r2SCAN+rVV10 predicts that Mg$_{2}$NiP$_{2}$ (I$\bar{4}$m2) has a total magnetic moment per atom of 0.00 μB/atom.